First-principles data

## β-phase Si$_3$N$_4$(0001), clean and reconstructed, one impact of a neutral 50 eV Ar atom, normal incidence, impact line 0.67 Å from a N atom 0.5 Å below the top and 1.64 Å from a Si atom 0.9 Å below the top, slab at 0 K
r2SCAN molecular dynamics results
remark: not checked against measurements; one trajectory, not a mean
kinetic energy of the scattered Ar: 5.46 eV
retained energy fraction of reflected Ar: 10.9 %
outgoing angle of the reflected argon atom with respect to the surface normal: 6 deg
total scattering angle of reflected Ar with respect to the incident beam direction: 174 deg

## bare a-Al$_2$O$_3$, one impact of a neutral 35 eV Ar atom, along the normal, targeting a point 0.1 Å from the highest Al, on a line 0.10 Å from Al 0.5 Å below the top and 1.69 Å from O at the top, slab at 0 K
r2SCAN molecular dynamics results
remark: not checked against measurements; one trajectory, not a mean; a learned potential made the glass
kinetic energy of the scattered Ar: 1.37 eV
retained energy fraction of reflected Ar: 3.9 %
outgoing angle of the reflected argon atom with respect to the surface normal: 55 deg
total scattering angle of reflected Ar with respect to the incident beam direction: 125 deg

## Mo(110), with half a layer of O in threefold hollows (2×1), one impact of a neutral 50 eV Ar atom, incident along the normal, on a line that passes 0.72 Å from O 1.1 Å above the top and 0.97 Å from Mo 0.1 Å below the top, slab at 0 K
r2SCAN molecular dynamics results
remark: not checked against measurements; one trajectory, not a mean
kinetic energy of the scattered Ar: 7.06 eV
retained energy fraction of reflected Ar: 14.1 %
outgoing angle of the reflected argon atom with respect to the surface normal: 26 deg
total scattering angle of reflected Ar with respect to the incident beam direction: 154 deg

## F-dosed clean W(110), 14.2 F atoms/nm², one impact of a neutral 15 eV Ar atom, at normal incidence, aiming point 0.1 Å from the highest-lying atom (F), impact line 0.08 Å from F 1.6 Å higher than the top and 1.37 Å from W at the top, slab temperature 0 K
r2SCAN molecular dynamics results
remark: not checked against measurements; one trajectory, not a mean
kinetic energy of the scattered Ar: 3.18 eV
retained energy fraction of reflected Ar: 21.2 %
outgoing angle of the reflected argon atom with respect to the surface normal: 30 deg
total scattering angle of reflected Ar with respect to the incident beam direction: 150 deg